Computed values

BaCaPtAl [R3m] | PET-MAD-S 1.6 (machine-learned potential) | ΔH_f -0.7 eV per atom
B8As3P5 [Cm] | Hartree-Fock (remark: doubtful: it includes the strain energy of another functional's geometry) | mixing energy relative to BP and BAs in the P63mc structure 11.62 meV atom⁻¹
TaMoS4 [Pmma] | rVV10 (remark: without LO-TO splitting) | ω_max(Γ) 395 cm-1
Mg6CdZnO8 [C2/m] | GW (G0W0@r2SCAN) | calculated largest energy gap near the Fermi level 4.989 eV | calculated energy separation between the highest filled and lowest empty states 4.989 eV
Li2BeSiTe4 [I-4], Na on the Li site (site 1 of 2), 1/8 substitution | DFT (PBEsol) | substitution energy 0.5 eV
La4Te3S [R-3m], Y on the La site (next to 6 Te), 1/16 substitution | v2-sregTM | D(E) averaged from about 0.4 eV below to about 0.4 eV above E_F 0.618 states/eV per atom
Zr4N3(100) slab [I4/mmm], 9.1-Å-thick slab | DFT (LDA) (remark: doubtful: it includes the strain energy of another functional's geometry) | surface formation energy 2.0 J m-2
Cu3Sn(0001) slab [P6_3/mmc], 6.4-Å-thick slab | DFT (PBEsol) | D(E) averaged from about 0.2 eV below to about 0.2 eV above E_F 0.395 states/eV per atom
SrMg2Ag, slab cut parallel to the (001) plane, roughly 13 angstroms thick | DFT (PBEsol) (remark: doubtful) | D(E) averaged from about 0.2 eV below to about 0.2 eV above E_F 0.565 states/eV per atom
AuCu(100) slab [I4_1/amd], 11.3-Å-thick slab | r2SCAN+D3(BJ)-ATM | workfunction 4.6 eV
Sc5N4 [R-3m], neutral Sc vacancy (site 1 of 3), 36-atom cell, N-rich | hybrid DFT (HSE06) (remark: doubtful: it includes the strain energy of another functional's geometry) | defect formation enthalpy ΔH_f 2.2 eV
Sr2CN2F2 [P-3m1], S substituting for F, 1 in 8 | hybrid DFT (HSE06) | calculated largest energy gap near the Fermi level 3.642 eV | calculated energy separation between the highest filled and lowest empty states 0.764 eV | net μ_spin per cell 1 μB | maximum local spin moment 0.425 μB
Zr2CSi(100) slab [Pmn2_1], 9.6-Å-thick slab | DFT (r2SCAN) | D(E) averaged from about 0.2 eV below to about 0.2 eV above E_F 0.328 states/eV per atom
Sc2S3 [Fddd], Pt on the Sc site (site 1 of 2), 1/16 substitution | TASK | net μ_spin per cell 1 μB | maximum local spin moment 0.450 μB
Sc5PtPd2 [Fmmm], neutral Pd-on-Pt antisite defect, supercell size: 32 atoms, reference: pure elements | hybrid DFT (HSE06) (remark: doubtful: it includes the strain energy of another functional's geometry) | defect formation enthalpy ΔH_f 1.0 eV
Mg3Au2In [Pmc21], (110) surface, 7.9 Å film | DFT (r2SCAN) | surface formation energy 1.0 J m-2
Nb3SiN [Cmcm], (110) surface, 12.5 Å film | DFT (r2SCAN) | workfunction 3.8 eV
BaAs3 [C2/m] | PET-OMat-S (machine-learned potential) | bulk modulus B_0 34 GPa
TiGeSe6 [P-1], Y on the Ti site, 1/4 substitution | DFT (LDA) (remark: doubtful: it includes the strain energy of another functional's geometry) | substitution energy 0.2 eV
Dion–Jacobson CsBiNb2O7 | hybrid DFT (HSE06) | calculated largest energy gap near the Fermi level 3.963 eV | calculated energy separation between the highest filled and lowest empty states 3.963 eV
Pb2SnS3 [Immm], (100) surface, 6.2 Å film | TPSS | calculated band gap 0.0 eV
NiAs-type PtSn, Fe on the Pt site, 1/16 substitution | OFR2 (remark: doubtful: it includes the strain energy of another functional's geometry) | substitution energy 1.4 eV
Ge2STe [Pmc2_1], two-dimensional structure, 1-layer | DFT (LDA) | electron affinity 3.7 eV
Pt2Cu3 [C2/m], Co substituting for Pt, 1 in 12 | r2SCAN+rVV10 | D(E) averaged from about 0.4 eV below to about 0.4 eV above E_F 0.529 states/eV per atom | near-E_F spin polarization -8.80 % | net μ_spin per cell 2.623 μB | maximum local spin moment 2.162 μB
VMoS2TeSe [Pm] | rev-vdW-DF2 | mean nearest-neighbour (NN) distance of tellurium for a coordination number of 3 2.715 Å | mean nearest-neighbour (NN) distance of selenium for a coordination number of 3 2.523 Å
AgGaTe2 [R3m], (11-20) surface, 6.7 Å film | DFT (PBEsol) | surface formation energy 0.2 J m-2
Cu2Al3 [P-3m1], Sc on the Al site (6-fold site), 1/27 substitution | r2SCAN+SOC (remark: doubtful: it includes the strain energy of another functional's geometry) | substitution energy 0.2 eV
Ru5Ir2Ni3 [P3m1], Mo on the Ru site (site 5 of 5), doped with 20% molybdenum | DFT (PBEsol) | D(E) averaged from about 0.4 eV below to about 0.4 eV above E_F 1.160 states/eV per atom | near-E_F spin polarization -22.20 % | net μ_spin per cell 1.676 μB | maximum local spin moment 0.651 μB
USb [Pm-3m], Bi substituting for Sb, 1 in 16 | DFT (PBEsol) | a-axis length 3.672 Å | average distance from the dopant site to its 8 nearest neighbors 3.218 Å | relative change in mean atomic volume 0.478 %
Ti2VMo5 [I4/mmm] | BLYP | D(E) averaged from about 0.4 eV below to about 0.4 eV above E_F 1.016 states/eV per atom
As2O3, neutral O vacancy defect (site 2 of 3) in a sheet, supercell of 20 atoms | DFT (LDA) | electron affinity 2.8 eV
MoRu5 [P-6m2] | mBEEF | D(E) averaged from about 0.4 eV below to about 0.4 eV above E_F 0.887 states/eV per atom